Simulation summary

| formula | system | theory | ¹⁴N isotropic hyperfine coupling constant [MHz] | ¹⁴N dipolar HFCC A_dip (A∥ = A_iso + 2A_dip) [MHz] | ¹⁴N nuclear quadrupole coupling constant [MHz] | spin density integrated over the atom's Voronoi cell [electrons] |
|---|---|---|---|---|---|---|
| beta-Si3N4 | O dopant on a N site adjacent to a C dopant on a Si site, charge -2, spin 1/2, on the N site with 3 Si at a mean 1.74 Å, about C1 symmetry, nucleus: N with 1 C at 1.46 Å and 2 Si at 1.74 Å, 1.46 Å from the atom with the most spin | PBEsol on HSE06 geometries | -3.73 | 3.91 | -2.79 | 0.086 |